Computed values

hybrid DFT (HSE06) run on near-interface Ge dangling-bond defect backed by one Ge and two Si at SiO2 on relaxed Si0.75Ge0.25(001), within Si0.75Ge0.25, 0.9 Å from interface no. 1 (remark: one site in one model; one charge is only metastable; this method failed its lab check on Si and SiC) finished: vertical level above valence band of Si0.75Ge0.25 (charge +1 to 0) = 0.13 eV, relaxation energy after the vertical transition (charge +1 to 0) = 0.40 eV, mass-weighted displacement ΔQ between the charge states (+1/0) = 3.5 amu^½ Å
scalar-relativistic Hartree-Fock run on neutral Ga atom interacting with a neutral In atom in vacuum, pair energy minus the sum of the isolated-atom energies, lowest state found (remark: not checked against measurements) finished: interaction energy (1.3 Å apart) = 45.12 eV, interaction energy (1.4 Å apart) = 29.66 eV, interaction energy (1.5 Å apart) = 19.74 eV, interaction energy (1.6 Å apart) = 13.22 eV, interaction energy (1.8 Å apart) = 5.840 eV, interaction energy (2 Å apart) = 2.342 eV
r²SCAN+rVV10 run on hydroxylated m-HfO2(-111) with 2.3 terminal and 2.3 bridging OH groups per nm², band of the O-H stretch of OH bonded to two Hf (one mode per cell) at the reacting site after the step O-H* + HfCl4 → O-HfCl3* + HCl, supercell cross-section 1.3 nm² (remark: the product may have lower forms) finished: mean length of the stretching bonds = 0.962 Å, Cartesian force constant between the bond's two atoms (along the bond) = 48.8 eV/Å²
RPBE//rev-vdW-DF2 run on reaction Al(C2H5)2(Cp)* → Al(C2H5)2* + (Cp)* on Al/Rh-terminated RhAl(110) finished: activation barrier from the adsorbed reactant = 0.54 eV, energy of the transition state relative to the gas-phase reactant = 0.08 eV
transition-state theory on ωB97M-V//r²SCAN+rVV10 run on amorphous SiO2 with 4.1 OH/nm², tetrakis(ethylmethylamido)hafnium adsorbed on a full inhibitor layer of bis(dimethylamino)dimethylsilane (bound by SiMe2(NMe2)2 + H* → SiC4H12N* + C2H7N; 2.1 per nm²), less one molecule per cell,, 1.45 nm² slab cell, gas phase at 10 Pa (remark: not checked against measurements; one patch of a glass that a learned potential made; the reference layer relaxed to a lower form; the slab has a lower form; with estimated vibrations) finished: log10 of the equilibrium fractional coverage by the intact molecule, ignoring reactions (250 °C) = -7.8
r²SCAN+rVV10 run on a free-standing (001) film of 3 cation layers cut from θ (C2/m) Al2O3, indexed on a 11.8 × 2.9 × 5.6 Å cell, bare (remark: not checked against measurements; the k-mesh can miss a band edge) finished: ionisation energy (face with the higher vacuum level) = 6.91 eV, ionisation energy (face with the lower vacuum level) = 6.27 eV, electron affinity (face with the higher vacuum level) = 3.93 eV, electron affinity (face with the lower vacuum level) = 3.28 eV, theoretical band gap (counting any surface states) = 2.99 eV
ωB97X-D3(BJ) run on gas-phase ligand exchange between InF3 and AlCl3 to form InClF2 and AlCl2F finished: reaction entropy at 298 K and 1 bar = 15.8 J/(mol K), zero-point contribution to the reaction enthalpy = 0.9 kJ/mol
r²SCAN+rVV10 run on β-Si3N4(0001) with 6.0 NH2/nm² and 6.0 NH/nm², band of the scissor of NH2 bonded to Si (mixed with the antisymmetric deformation of CH3 bonded to N; one mode per cell) at the reacting site after the step N-H* + SiMe2(NMe2)2 → N-SiMe(NMe2)2* + CH4, supercell cross-section 1.5 nm² (remark: not checked against measurements; the product may have lower forms) finished: infrared intensity (per cell, field normal to the surface) = 7.2 km/mol
r²SCAN+rVV10//rev-vdW-DF2 run on elementary step Rh(CH2CHCH2)2* + O* → Rh(CH2CHCH2)* + CH2CHCH2O* on Rh(111) (remark: this method puts whole depositions too far uphill; the slab's lower magnetic state isn't used) finished: reaction energy (each species adsorbed separately) = 0.60 eV
DFT-PBEsol run on L12 Al3Sc Σ5 (210)[001] symmetric tilt boundary with Ru replacing Al, GB solute coverage = 0.89 atoms nm⁻² (remark: not checked against measurements) finished: segregation energy from the same sort of site in bulk Al3Sc (negative if bound) (most stable site) = -0.88 eV
scalar-relativistic MP2 run on neutral Ar atom interacting with a neutral Cu atom in vacuum, pair energy minus the sum of the isolated-atom energies, lowest state found (remark: not checked against measurements) finished: interaction energy (1.1 Å apart) = 45.26 eV, interaction energy (1.2 Å apart) = 29.12 eV, interaction energy (1.3 Å apart) = 18.50 eV, interaction energy (1.4 Å apart) = 11.61 eV, interaction energy (1.5 Å apart) = 7.233 eV, interaction energy (1.6 Å apart) = 4.501 eV
CCSD(T)//ωB97X-D3(BJ) run on Br⁻ formation via the gas-phase ion-pair process OsBr + e → Br⁻ + Os⁺ + e (remark: not checked against measurements; includes a large, rough spin-orbit shift) finished: thermochemical threshold energy at 0 K = 7.91 eV
DFT (r2SCAN) run on InGaZnO4 (amorphous), O atom (bonded to 2 In and 1 Ga; 2.73 Å from the defect) at interstitial H (charge +1; as a hydroxyl; nearest metals In at 2.4 Å, Zn at 2.5 Å, Zn at 2.6 Å, In at 2.6 Å and Ga at 2.7 Å) (remark: not checked against measurements; a learned potential made the glass; without the cell's charged background, about 0.2 eV higher per unit of positive charge; with the core hole its sign may differ) finished: initial-state O 1s binding-energy shift (relative to its element's mean in the defect-free film) = -0.21 eV, initial-state O 1s binding-energy shift (relative to the same atom without the defect) = 0.14 eV
r²SCAN+rVV10//rev-vdW-DF2 run on the reaction cyclo[C(CC)CHCHCHCHCH]* + O* → cyclo[C(CC)CCHCHCHCH]* + OH* on Mo(111) (remark: the same calculation in rev-vdW-DF2 missed its lab check) finished: activation barrier from the separately adsorbed reactants = 1.29 eV
DFT (LDA) run on r-TiO2 (rutile phase), (111) film clamped to the lattice of SnO2, space group Cc, the ideal rutile cell's axes a ≤ b, single domain at 0 K and fixed strain (remark: the same calculation in r2SCAN+rVV10 missed its lab check; the cell is polar, so this may be a frozen ferroelectric's response; undoped rutile TiO2 comes out much too soft) finished: permittivity between fields of ±1 MV/cm (normal to the film) = 151, polarization induced by 1 MV/cm (normal to the film, in the stiffer sense) = 10.72 μC/cm², energy density stored at 1 MV/cm (normal to the film, in the stiffer sense) = 5.05 J/cm³
optB88-vdW//rev-vdW-DF2 run on dissociation step *RuH(PF2)(PF3)2 → *RuH(PF2)(PF3) + *PF3 on the (0001) facet of Ru (remark: the same calculation in rev-vdW-DF2 missed its lab check; an earlier saddle may be higher) finished: activation barrier from the adsorbed reactant = 0.67 eV